Computed values

Crystal  Space group  Functional  Remark  Formation energy from the elements [eV atom⁻¹]
HgGeTe  #156  rVV10  -  0.0
Al3GaInY2As7  #8  PBEsol  -  -0.5
NiTiSc  #62  optB88-vdW  doubtful: it includes the strain energy of another functional's geometry  -0.4
RhLuLiSb  #216  SevenNet-0 (machine-learned potential)  -  -0.8
AlGa2Te4  #1  PBEsol  -  -0.3
CoTaGe  #93  MACE-MPA-0 (machine-learned potential)  -  -0.1
Pt2HgSn4  R-3m  r2SCAN  -  -0.3
CoFe8Pd3  P2/m  PBEsol  -  0.1